Computed values

Compound  Space group  Case  Theory  Remark  Zero-phonon line energy E$_{ZPL}$ for capture of an electron by the defect with charge +1 [eV]  Reorganisation energy λ for electron capture by a centre of charge +1 [eV]  Mean phonon energy E$_{ph}$ for capture of an electron by the +1 charge state [meV]  Lower bound on the Huang–Rhys factor S for electron capture in charge state +1  Configuration-coordinate crossing-point barrier for electron capture by the +1 charge state [eV]  Emission maximum assuming radiative electron capture by a center of charge +1 [eV]
orthorhombic ordered CdSe$_{0.75}$S$_{0.25}$  Pmn2$_{1}$  point defect Se$_\text{Cd}$, crystallographic site 2a located at 0, 0.83, 0.48  r2SCAN+rVV10 with HSE06 band edges  further charges may be stable  1.19  0.49  20  25.1  0.25  0.70